When the (100) surface plane of monoclinic Ba₂Ca₅ [C2/m] (19.7 Å film) is calculated with PET-OMat-S (machine-learned potential), the surface energy is 0.33 J/m2.